First-principles data

Ba2Cu(BO3)2 in C2/m, No. 12 | r2SCAN | Pugh's ratio B/G: 2.56 | longitudinal wave velocity: 4.69 km/s | transverse acoustic velocity: 2.38 km/s | mean acoustic wave velocity: 2.67 km/s | Debye temperature (ΘD): 332 K | minimum lattice thermal conductivity: 0.92 W/mK
Rb3NaPbO4 in P21/c, No. 14 | r2SCAN | Pugh's ratio B/G: 2.12 | longitudinal wave velocity: 3.38 km/s | transverse acoustic velocity: 1.82 km/s | mean acoustic wave velocity: 2.03 km/s | Debye temperature (ΘD): 219 K | minimum lattice thermal conductivity: 0.51 W/mK
BaGa4O7 in Pmn21 | r2SCAN | Pugh's ratio B/G: 1.53 | longitudinal wave velocity: 3.90 km/s | transverse acoustic velocity: 2.30 km/s | mean acoustic wave velocity: 2.55 km/s | Debye temperature (ΘD): 313 K | minimum lattice thermal conductivity: 0.80 W/mK
Y8Mg in Fmmm | r2SCAN (remark: metallic, and in good metals electrons carry most of the heat) | Pugh's ratio B/G: 1.97 | longitudinal wave velocity: 3.94 km/s | transverse acoustic velocity: 2.17 km/s | mean acoustic wave velocity: 2.42 km/s | Debye temperature (ΘD): 225 K | minimum lattice thermal conductivity: 0.45 W/mK
NiPtO3 in R-3 | r2SCAN+U | Pugh's ratio B/G: 2.57 | longitudinal wave velocity: 5.71 km/s | transverse acoustic velocity: 2.89 km/s | mean acoustic wave velocity: 3.24 km/s | Debye temperature (ΘD): 440 K | minimum lattice thermal conductivity: 1.3 W/mK
Mg2CrWO6 in P1, No. 1 | r2SCAN+U | Pugh's ratio B/G: 1.95 | longitudinal wave velocity: 7.35 km/s | transverse acoustic velocity: 4.06 km/s | mean acoustic wave velocity: 4.52 km/s | Debye temperature (ΘD): 618 K | minimum lattice thermal conductivity: 1.8 W/mK
Y4ScAl5 in P4/mmm, No. 123 | r2SCAN (remark: metallic, and in good metals electrons carry most of the heat) | Pugh's ratio B/G: 1.81 | longitudinal wave velocity: 5.48 km/s | transverse acoustic velocity: 3.09 km/s | mean acoustic wave velocity: 3.44 km/s | Debye temperature (ΘD): 363 K | minimum lattice thermal conductivity: 0.81 W/mK
La5Ag4Ga in P4/mmm, No. 123 | r2SCAN (remark: metallic, and in good metals electrons carry most of the heat) | Pugh's ratio B/G: 3.13 | longitudinal wave velocity: 3.28 km/s | transverse acoustic velocity: 1.55 km/s | mean acoustic wave velocity: 1.75 km/s | Debye temperature (ΘD): 172 K | minimum lattice thermal conductivity: 0.39 W/mK
CaCrNiP2 in I-4m2 | r2SCAN (remark: metallic, and in good metals electrons carry most of the heat) | Pugh's ratio B/G: 2.06 | longitudinal wave velocity: 5.39 km/s | transverse acoustic velocity: 2.93 km/s | mean acoustic wave velocity: 3.26 km/s | Debye temperature (ΘD): 383 K | minimum lattice thermal conductivity: 0.97 W/mK
Ba5LaTe6 in C2/m | r2SCAN+rVV10 (remark: metallic, and in good metals electrons carry most of the heat) | Pugh's ratio B/G: 1.79 | longitudinal wave velocity: 3.44 km/s | transverse acoustic velocity: 1.95 km/s | mean acoustic wave velocity: 2.17 km/s | Debye temperature (ΘD): 187 K | minimum lattice thermal conductivity: 0.34 W/mK
C16H11ClOSe in P-1 | r2SCAN+rVV10 | Pugh's ratio B/G: 2.28 | longitudinal wave velocity: 3.31 km/s | transverse acoustic velocity: 1.74 km/s | mean acoustic wave velocity: 1.95 km/s | Debye temperature (ΘD): 263 K | minimum lattice thermal conductivity: 0.78 W/mK
Ag2GaSe2S in Cc, No. 9 | r2SCAN (remark: metallic, and in good metals electrons carry most of the heat) | Pugh's ratio B/G: 4.86 | longitudinal wave velocity: 3.71 km/s | transverse acoustic velocity: 1.49 km/s | mean acoustic wave velocity: 1.69 km/s | Debye temperature (ΘD): 174 K | minimum lattice thermal conductivity: 0.45 W/mK
Na6PbI8 in Fm-3m | r2SCAN+rVV10 | Pugh's ratio B/G: 1.71 | longitudinal wave velocity: 2.61 km/s | transverse acoustic velocity: 1.50 km/s | mean acoustic wave velocity: 1.66 km/s | Debye temperature (ΘD): 152 K | minimum lattice thermal conductivity: 0.29 W/mK
SrRh2Cu in R3m, No. 160 | r2SCAN (remark: metallic, and in good metals electrons carry most of the heat) | Pugh's ratio B/G: 2.47 | longitudinal wave velocity: 4.23 km/s | transverse acoustic velocity: 2.17 km/s | mean acoustic wave velocity: 2.43 km/s | Debye temperature (ΘD): 262 K | minimum lattice thermal conductivity: 0.62 W/mK
phosphorus oxynitride (PON) in Cc, No. 9 | r2SCAN | Pugh's ratio B/G: 1.01 | longitudinal wave velocity: 7.09 km/s | transverse acoustic velocity: 4.64 km/s | mean acoustic wave velocity: 5.08 km/s | Debye temperature (ΘD): 651 K | minimum lattice thermal conductivity: 1.7 W/mK
TiRh5P in P4/mmm, No. 123 | r2SCAN (remark: metallic, and in good metals electrons carry most of the heat) | Pugh's ratio B/G: 2.11 | longitudinal wave velocity: 6.34 km/s | transverse acoustic velocity: 3.41 km/s | mean acoustic wave velocity: 3.81 km/s | Debye temperature (ΘD): 471 K | minimum lattice thermal conductivity: 1.3 W/mK